Computed values

## CaLa$_4$Y (P4/mmm)
DFT (r2SCAN) results
bulk modulus B: 24 GPa

## ThAg6F12 (R-3)
DFT (r2SCAN) results
μ$_{0M}$: 0.076 T
electron spin polarisation at ε$_F$: -100 %

## BaCdV$_2$O$_7$ (Pnma)
DFT (r2SCAN) results
m$_h$* along b: 1.6 m_0
m$_h$* (∥ a): 5.6 m_0
hole mass parallel to the c-axis: 19 m_0

## Fe3Ni4 (I4/mmm)
DFT (r2SCAN) results
R at λ = 450 nm: 57 %
R at λ = 550 nm: 61 %
R at λ = 633 nm: 63 %
R at λ = 650 nm: 63 %

## Pd$_2$Pt$_7$ (P$\bar{3}$1m)
hybrid DFT (HSE06) results
calculated bandgap energy: 0.0 eV

## ordered PdGa$_{0.25}$Al$_{0.75}$ (R3)
DFT (r2SCAN) results
elastic constant C$_{11}$: 252 GPa
elastic constant C$_{12}$: 117 GPa
elastic constant C$_{13}$: 118 GPa
elastic constant C$_{33}$: 258 GPa
elastic constant C$_{44}$: 70.0 GPa
elastic constant C$_{14}$: 5.4 GPa

## Sc3Rh5Si2 (P4/mbm)
DFT (r2SCAN) results
resistivity × MFP, worst axis: 206 ×10⁻¹⁶ Ω m²

## Mn$_2$CrSe$_3$S (Cm)
DFT (r2SCAN) results
resistivity × MFP, worst axis: 68.7 ×10⁻¹⁶ Ω m²

## Rb$_2$Hf$_6$O$_{13}$ (C2/m)
DFT (r2SCAN) results
cohesive energy including spin-orbit coupling: 7.04 eV/atom

## C$_8$H$_{18}$N$_{10}$S$_2$ (P$\bar{1}$)
r²SCAN+rVV10 results
valence-band separation E$_{v1}$ − E$_{v2}$: 0.22 eV

## Y$_4$ON$_3$ (Pm$\bar{3}$m)
DFT (r2SCAN) results
free-carrier plasma energy without interband screening: 4.41 eV
lowest plasmon energy ħω_pl: 1.86 eV
spectral width of the transmission window above the plasmon: 0.69 eV
total solar absorptance of an opaque surface: 50 %
T$_{vis}$ of a 10 nm film: 93 %
interband ε$_2$ averaged over 800–2500 nm: 2.9

## Ti6C3O2N (C2/m)
DFT (r2SCAN) results
CIE 1976 lightness: 67
CIELAB a* (+ red, − green): 16
CIELAB b*: 16
chroma (C*$_{ab}$): 23

## Zr$_4$InGeC$_2$ (P$\bar{6}$m2)
DFT (r2SCAN) results
E$_f$: -0.9 eV/atom

## Ca3Mg7In4 (C2/m)
DFT (r2SCAN) results
resistivity × MFP, worst axis: 28.2 ×10⁻¹⁶ Ω m²

## beta1-trinickel silicide
DFT (r2SCAN) results
R at λ = 450 nm: 62 %
R at λ = 550 nm: 69 %
R at λ = 633 nm: 69 %
R at λ = 650 nm: 70 %

## RbTcBr$_5$ (C2/c)
r²SCAN+rVV10 results
E_above_hull: 123 meV per atom
cohesive energy per atom: 3.05 eV/atom
density: 4.01 g/cm^3

## TlPb$_2$TaO$_6$ (C2/m)
DFT (r2SCAN) results
first-neighbor distance r(Ta–O): 1.97 Å
first-neighbor distance r(Tl–O): 2.22 Å
first-neighbor distance r(Pb–O): 2.51 Å

## Mo$_2$Rh$_4$Pt$_3$ (C2/m)
DFT (r2SCAN) results
CIE 1976 lightness: 88
CIELAB a* (+ red, − green): 0.00
CIELAB b*: 1
chroma (C*$_{ab}$): 1

## Zr$_2$RhAu (P4/mmm)
DFT (r2SCAN) results
density of states at the Fermi energy: 0.78 per eV per atom

## Mn$_2$TaAl (P4/mmm)
DFT (r2SCAN) results
rigidity modulus: 77.9 GPa
E: 196 GPa
lateral contraction ratio ν: 0.26
density: 9.11 g/cm^3
incompressibility K: 136 GPa
universal anisotropy index A^U: 1.7

## AgPt(PO$_4$)$_2$ (P$\bar{1}$)
DFT (r2SCAN) results
bulk modulus B: 32 GPa

## ScMgPdIn (F$\bar{4}$3m)
DFT (r2SCAN) results
CIE 1976 lightness: 75
CIELAB a* (+ red, − green): 5
CIELAB b*: 14
chroma (C*$_{ab}$): 15

## Hf$_5$CN$_4$ (R$\bar{3}$m)
DFT (r2SCAN) results
density of states at the Fermi energy: 0.27 per eV per atom

## Rb$_2$PaUO$_6$ (P4/mmm)
hybrid DFT (HSE06) results
calculated bandgap energy: 3.8 eV

## Ag$_2$GeSe$_2$S (Cmc2$_1$)
r²SCAN+rVV10 results
valence-band separation E$_{v1}$ − E$_{v2}$: 0.19 eV

## La3IrAu (Cmcm)
DFT (r2SCAN) results
DOS at the Fermi level (SOC included): 0.89 per eV per atom

## Fr$_2$KLuI$_6$ (Fm$\bar{3}$m)
r²SCAN+rVV10 results
electron effective mass m$_n$* (density of states): 4.9 m_0
N$_c$ at 300 K: 2.7e+20 per cm³
ΔE to next CB: 0.00 eV
hole effective mass: 1.6 m_0
hole DOS effective mass: 6.1 m_0
hole effective density of states (Nv) at 300 K: 3.8e+20 per cm³

## tetragonal lanthanum oxyfluoride
DFT (r2SCAN) results
basal-plane hole effective mass: 1.8 m_0
hole mass parallel to the c-axis: 15 m_0

## Ti3C2O (C2/m)
DFT (r2SCAN) results
CIE 1976 lightness: 60
CIELAB a* (+ red, − green): 6
CIELAB b*: -7
chroma (C*$_{ab}$): 10

## La6In5Bi (Immm)
DFT (r2SCAN) results
R at λ = 450 nm: 52 %
R at λ = 550 nm: 58 %
R at λ = 633 nm: 61 %
R at λ = 650 nm: 60 %

## Rb$_2$Zn$_3$S$_4$ (Ibam)
DFT (r2SCAN) results
elastic constant C$_{44}$: 17.2 GPa
elastic constant C$_{55}$: 12.1 GPa
elastic constant C$_{66}$: 27.4 GPa

## C$_{14}$H$_{24}$Br$_3$CoN$_4$ (P$\bar{1}$)
r²SCAN+rVV10 results
bulk modulus B: 16 GPa